r²SCAN run on Zr3Ti2O5 (C2/m) finished: density = 5.918 g/cm³, mean distance to the nearest neighbour = 2.156 Å, lattice constant a = 9.872 Å, lattice constant b = 4.364 Å, lattice constant c = 6.157 Å, β of the conventional cell = 108.0 °
optB86b-vdW run on Ba2FeWO6 (Fm-3m), Bi substituting for Fe, 1 in 4 finished: density of states within about 0.4 eV of the Fermi level = 0.245 states/eV per atom, spin polarisation near the Fermi level = -98.80 %, net spin moment of the cell = 11 μB, largest spin moment on one atom = 3.531 μB
TPSS run on Ca2TiPt3Si4 (P-4m2, No. 115) finished: density of states within about 0.4 eV of the Fermi level = 0.472 states/eV per atom
HSE run on PBr5(010) surface (Pbcm, No. 57), 8.8 Å film finished: ionization potential = 6.76 eV
HISS run on NaScGe2O6 (C2/c) finished: calculated smallest direct gap = 6.766 eV
GGA-PBEsol run on gamma-Ni2SiO4, point defect Sc_{Ni}, 1 in 16 finished: substitution energy = -6.23 eV
SCAN+rVV10 run on Pt2Cu4Al (Cm) finished: density of states within about 0.4 eV of the Fermi level = 0.379 states/eV per atom
DFT-LDA run on Pb2Sn4S3Se3(110) surface (P2/m, No. 10), 3.6 Å film finished: electron affinity = 4.43 eV